{"formula": "a-InGaZnO4", "case": "O atom (neighbours Ga at 1.83 Å (which has 4 O), Zn at 2.02 Å (5 O), In at 2.06 Å (5 O)), quenched sample no. 5, free of defects, convolved with a 1 eV broadening function, energies calibrated on the observed peak of ZnO", "xc": "LAK with a full core hole on r2SCAN geometries", "remark": "such values missed their lab check; a learned potential made the glass", "O K-edge absorption onset at a cross section of 0.25 Mb [eV]": 531.53, "O K-edge XAS centroid (528–548 eV) [eV]": 538.36, "E_peak (O K-edge XAS, peak 1 of 3) [eV]": 533.3, "hν at the 2nd of 3 O K-edge absorption maxima [eV]": 535.3, "E_peak (O K-edge absorption, peak 3 of 3) [eV]": 538.0}